Relaxed structures from a DFT study of RhCl(CO)2 adsorbed on Rh(111) precovered with 11.9 Al per nm²

They can include metastable forms and reference structures, such as a clean host or a free molecule. Learned potentials proposed many of the starting structures, and made any amorphous part.

A slab (Al12C2ClO2Rh65), relaxed in rev-vdW-DF2 with the first 32 atoms held:
82
Lattice="10.7803 0 0 -5.3901 9.336 0 0 0 25" pbc="T T F"
Rh 0 1.556 6
Rh 2.695 1.556 6
Rh 5.39 1.556 6
Rh 8.085 1.556 6
Rh -1.347 3.89 6
Rh 1.347 3.89 6
Rh 4.043 3.89 6
Rh 6.738 3.89 6
Rh -2.695 6.224 6
Rh 0 6.224 6
Rh 2.695 6.224 6
Rh 5.39 6.224 6
Rh -4.043 8.558 6
Rh -1.348 8.558 6
Rh 1.348 8.558 6
Rh 4.043 8.558 6
Rh 1.347 0.778 8.2
Rh 4.043 0.778 8.2
Rh 6.738 0.778 8.2
Rh 9.433 0.778 8.2
Rh 0 3.112 8.2
Rh 2.695 3.112 8.2
Rh 5.39 3.112 8.2
Rh 8.085 3.112 8.2
Rh -1.347 5.446 8.2
Rh 1.347 5.446 8.2
Rh 4.043 5.446 8.2
Rh 6.738 5.446 8.2
Rh -2.695 7.78 8.2
Rh 0 7.78 8.2
Rh 2.695 7.78 8.2
Rh 5.39 7.78 8.2
Rh 4.024 6.997 10.345
Rh 0.007 0 10.372
Rh 8.075 0.001 10.357
Rh -1.342 2.335 10.358
Rh 1.349 2.349 10.353
Rh 4.04 2.333 10.362
Rh 6.731 2.331 10.388
Rh -0.006 4.687 10.37
Rh 2.679 4.667 10.371
Rh 5.383 4.665 10.355
Rh 8.077 4.675 10.373
Rh -4.048 7.013 10.368
Rh -1.341 7.008 10.373
Rh 1.342 6.99 10.374
Rh -2.703 9.328 10.368
Rh -0.006 9.33 10.366
Rh -1.371 3.887 12.541
Rh 4.033 3.898 12.548
Rh 1.343 8.57 12.543
Rh 0.004 1.559 12.591
Rh 2.697 1.554 12.553
Rh -2.732 6.231 12.587
Rh 5.385 6.233 12.552
Rh -4.053 8.569 12.609
Rh -1.369 8.602 12.64
Rh 4.044 8.569 12.562
Rh 5.392 1.539 12.698
Rh 8.109 1.55 12.669
Rh 1.33 3.895 12.666
Rh 6.718 3.899 12.705
Rh 2.718 6.231 12.691
Rh -0.024 6.254 12.712
Al -1.604 7.105 14.535
Al 6.824 0.609 14.61
Al 9.736 0.619 14.6
Al 1.377 2.159 14.567
Al 5.216 3.131 14.614
Al 8.219 3.175 14.628
Al -0.177 4.609 14.591
Al 2.791 4.589 14.633
Al 6.682 5.682 14.58
Al 1.421 7.167 14.6
Al 4.326 7.163 14.582
Al 3.8 0.723 14.658
Rh 3.286 2.686 16.238
Cl -1.78 8.247 16.46
C 1.876 2.077 17.394
C 4.711 3.151 17.435
O 1.088 1.694 18.145
O 5.523 3.422 18.21

A slab (Al12C2ClO2Rh65), relaxed in rev-vdW-DF2 with the first 32 atoms held:
82
Lattice="10.7803 0 0 -5.3901 9.336 0 0 0 25" pbc="T T F"
Rh 0 1.556 6
Rh 2.695 1.556 6
Rh 5.39 1.556 6
Rh 8.085 1.556 6
Rh -1.347 3.89 6
Rh 1.347 3.89 6
Rh 4.043 3.89 6
Rh 6.738 3.89 6
Rh -2.695 6.224 6
Rh 0 6.224 6
Rh 2.695 6.224 6
Rh 5.39 6.224 6
Rh -4.043 8.558 6
Rh -1.348 8.558 6
Rh 1.348 8.558 6
Rh 4.043 8.558 6
Rh 1.347 0.778 8.2
Rh 4.043 0.778 8.2
Rh 6.738 0.778 8.2
Rh 9.433 0.778 8.2
Rh 0 3.112 8.2
Rh 2.695 3.112 8.2
Rh 5.39 3.112 8.2
Rh 8.085 3.112 8.2
Rh -1.347 5.446 8.2
Rh 1.347 5.446 8.2
Rh 4.043 5.446 8.2
Rh 6.738 5.446 8.2
Rh -2.695 7.78 8.2
Rh 0 7.78 8.2
Rh 2.695 7.78 8.2
Rh 5.39 7.78 8.2
Rh 1.344 2.349 10.331
Rh 5.391 0.008 10.376
Rh 8.078 0.008 10.378
Rh 4.048 2.335 10.374
Rh 6.733 2.327 10.419
Rh 9.42 2.333 10.375
Rh 0 4.674 10.351
Rh 2.687 4.675 10.352
Rh 5.385 4.667 10.366
Rh 8.082 4.669 10.368
Rh -1.35 6.994 10.358
Rh 1.344 7.008 10.367
Rh 4.038 6.995 10.355
Rh 6.734 7.006 10.38
Rh -5.386 9.329 10.358
Rh -2.707 9.33 10.352
Rh 0.001 1.554 12.539
Rh 2.678 1.554 12.538
Rh -1.369 8.571 12.545
Rh -1.355 3.896 12.558
Rh 1.341 3.876 12.617
Rh 4.031 3.898 12.565
Rh 6.729 3.902 12.631
Rh -2.721 6.228 12.636
Rh -0.021 6.243 12.629
Rh 2.704 6.243 12.627
Rh 5.401 6.226 12.63
Rh -4.051 8.565 12.599
Rh 1.341 8.574 12.6
Rh 4.049 8.57 12.555
Rh 5.353 1.548 12.823
Rh 8.112 1.546 12.824
Al 3.659 0.604 14.574
Al 9.797 0.611 14.58
Al 1.341 2.105 14.57
Al 5.198 3.259 14.618
Al 8.259 3.262 14.615
Al -0.072 4.629 14.562
Al 2.751 4.636 14.568
Al 1.348 7.087 14.588
Al -1.538 7.17 14.569
Al 4.236 7.173 14.576
Al 6.728 0.606 14.666
Al 6.73 5.698 14.694
Rh 6.73 3.95 16.486
Cl 6.722 1.094 16.834
C -2.503 4.503 17.489
C 5.189 4.516 17.49
O -1.589 4.903 18.065
O 4.279 4.924 18.066

A slab (Al12C2ClO2Rh65), relaxed in rev-vdW-DF2 with the first 32 atoms held:
82
Lattice="10.7803 0 0 -5.3901 9.336 0 0 0 25" pbc="T T F"
Rh 0 1.556 6
Rh 2.695 1.556 6
Rh 5.39 1.556 6
Rh 8.085 1.556 6
Rh -1.347 3.89 6
Rh 1.347 3.89 6
Rh 4.043 3.89 6
Rh 6.738 3.89 6
Rh -2.695 6.224 6
Rh 0 6.224 6
Rh 2.695 6.224 6
Rh 5.39 6.224 6
Rh -4.043 8.558 6
Rh -1.348 8.558 6
Rh 1.348 8.558 6
Rh 4.043 8.558 6
Rh 1.347 0.778 8.2
Rh 4.043 0.778 8.2
Rh 6.738 0.778 8.2
Rh 9.433 0.778 8.2
Rh 0 3.112 8.2
Rh 2.695 3.112 8.2
Rh 5.39 3.112 8.2
Rh 8.085 3.112 8.2
Rh -1.347 5.446 8.2
Rh 1.347 5.446 8.2
Rh 4.043 5.446 8.2
Rh 6.738 5.446 8.2
Rh -2.695 7.78 8.2
Rh 0 7.78 8.2
Rh 2.695 7.78 8.2
Rh 5.39 7.78 8.2
Rh -1.351 6.994 10.345
Rh 5.386 0.014 10.36
Rh 8.086 0.001 10.363
Rh 4.048 2.332 10.37
Rh 6.727 2.332 10.416
Rh 9.424 2.338 10.359
Rh 1.349 2.351 10.353
Rh 0.015 4.674 10.364
Rh 2.693 4.672 10.386
Rh 5.382 4.659 10.377
Rh 8.077 4.662 10.37
Rh 1.337 6.996 10.351
Rh 4.023 6.994 10.352
Rh 6.729 7.013 10.363
Rh -5.386 9.334 10.37
Rh -2.708 9.335 10.364
Rh -1.347 3.895 12.536
Rh 5.383 6.238 12.546
Rh -1.365 8.559 12.542
Rh 1.333 8.575 12.517
Rh -0.004 1.556 12.562
Rh 2.692 1.554 12.565
Rh 4.047 3.883 12.585
Rh -2.723 6.234 12.578
Rh -0.037 6.238 12.641
Rh -4.053 8.564 12.614
Rh 4.045 8.574 12.593
Rh 8.098 1.552 12.692
Rh 1.354 3.88 12.704
Rh 2.687 6.256 12.672
Rh 6.75 3.896 12.754
Rh 5.365 1.541 12.851
Al 6.817 0.532 14.621
Al 3.705 0.554 14.585
Al 9.719 0.647 14.611
Al 1.347 2.061 14.583
Al 8.328 3.184 14.609
Al -0.11 4.629 14.609
Al 2.861 4.696 14.61
Al 6.699 5.706 14.584
Al -1.617 7.14 14.573
Al 4.235 7.148 14.579
Al 1.257 7.166 14.571
Al 5.264 3.278 14.668
Rh 4.753 5.476 16.332
Cl 5.429 2.814 16.848
C 6.034 6.531 17.282
C 3.177 5.56 17.436
O -4.071 7.251 17.88
O 2.276 5.69 18.141
